Computed values

DFT (r2SCAN) predicts that Nb<sub>12</sub>WAl<sub>3</sub> (Pmmm, orthorhombic) has a N(E<sub>F</sub>) with SOC of 0.95 per eV per atom and an E<sub>coh</sub> with spin-orbit coupling of 6.10 eV per atom.

DFT (r2SCAN) predicts that Ca<sub>2</sub>RhIrSb<sub>2</sub> (Ibam, orthorhombic) has a N(E<sub>F</sub>) with SOC of 0.49 per eV per atom.

r2SCAN+rVV10 gives Rh3Au2Bi8 (Cmmm) a N(E<sub>F</sub>) with SOC of 0.54 per eV per atom.

DFT (r2SCAN) gives Nb<sub>2</sub>VAu (P4/mmm, tetragonal) a N(E<sub>F</sub>) with SOC of 0.79 per eV per atom.

DFT (r2SCAN) predicts that MgPtP (Pmc2<sub>1</sub>, orthorhombic) has a N(E<sub>F</sub>) with SOC of 0.17 per eV per atom and an E<sub>coh</sub> with spin-orbit coupling of 4.19 eV per atom.

DFT (r2SCAN) predicts that VRhIrPt (Pmmm, orthorhombic) has a N(E<sub>F</sub>) with SOC of 0.75 per eV per atom and an E<sub>coh</sub> with spin-orbit coupling of 5.84 eV per atom.

DFT (r2SCAN) gives NiPt<sub>6</sub>Au (P4/mmm, tetragonal) a N(E<sub>F</sub>) with SOC of 1.00 per eV per atom.

DFT (r2SCAN) gives ScHf<sub>2</sub>Co<sub>4</sub>Ge<sub>4</sub> (Immm, orthorhombic) a N(E<sub>F</sub>) with SOC of 0.58 per eV per atom.

DFT (r2SCAN) gives ScHfAg (C2/m, monoclinic) a N(E<sub>F</sub>) with SOC of 0.73 per eV per atom.

DFT (r2SCAN) gives NiRhPt (I4mm, tetragonal) a N(E<sub>F</sub>) with SOC of 1.07 per eV per atom and an E<sub>coh</sub> with spin-orbit coupling of 5.03 eV per atom.

DFT (r2SCAN) gives SrFeAuP (P4/nmm, tetragonal) a N(E<sub>F</sub>) with SOC of 0.30 per eV per atom.

DFT (r2SCAN) predicts that CaSn4 (Imma) has a N(E<sub>F</sub>) with SOC of 0.43 per eV per atom.

DFT (r2SCAN) gives Pt<sub>3</sub>Sn<sub>2</sub>Sb (Cmcm, orthorhombic) a N(E<sub>F</sub>) with SOC of 0.39 per eV per atom.

DFT (r2SCAN) gives Hf<sub>4</sub>AuC<sub>3</sub> (P6<sub>3</sub>/mmc, hexagonal) a N(E<sub>F</sub>) with SOC of 0.41 per eV per atom.

DFT (r2SCAN) gives Ti<sub>7</sub>Bi (I4/mmm, tetragonal) a N(E<sub>F</sub>) with SOC of 0.83 per eV per atom.

DFT (r2SCAN) gives Fe<sub>5</sub>Pt (P4/mmm, tetragonal) a N(E<sub>F</sub>) with SOC of 0.58 per eV per atom and an E<sub>coh</sub> with spin-orbit coupling of 4.82 eV per atom.

DFT (r2SCAN) gives LaPdAuSn (P-6m2, hexagonal) a N(E<sub>F</sub>) with SOC of 0.51 per eV per atom.

DFT (r2SCAN) gives CsNiPu<sub>2</sub>S<sub>4</sub> (Cmcm, orthorhombic) a N(E<sub>F</sub>) with SOC of 0.36 per eV per atom.

DFT (r2SCAN) predicts that Sr<sub>4</sub>PtAu<sub>3</sub> (Pmm2, orthorhombic) has a N(E<sub>F</sub>) with SOC of 0.51 per eV per atom.

DFT (r2SCAN) gives ordered Hf<sub>0.5</sub>Zr<sub>0.5</sub>Zn<sub>3</sub> (P-6m2, hexagonal) a N(E<sub>F</sub>) with SOC of 0.44 per eV per atom and an E<sub>coh</sub> with spin-orbit coupling of 2.83 eV per atom.

DFT (r2SCAN) predicts that BaNiCuSb<sub>2</sub> (I-4m2, tetragonal) has a N(E<sub>F</sub>) with SOC of 0.37 per eV per atom.

DFT (r2SCAN) gives Pd<sub>6</sub>Au<sub>2</sub>BP (R-3, rhombohedral) a N(E<sub>F</sub>) with SOC of 0.30 per eV per atom.

DFT (r2SCAN) gives HfTi<sub>2</sub>V (P4/mmm, tetragonal) a N(E<sub>F</sub>) with SOC of 1.07 per eV per atom and an E<sub>coh</sub> with spin-orbit coupling of 4.97 eV per atom.

DFT (r2SCAN) predicts that Ag9Au2Zn (P4/mmm) has a N(E<sub>F</sub>) with SOC of 0.26 per eV per atom.